Calculated properties

At the DFT-PBEsol level, TiTaSiGe in Pmmm, No. 47 shows an average volume per atom of 15.5 Å^3/atom.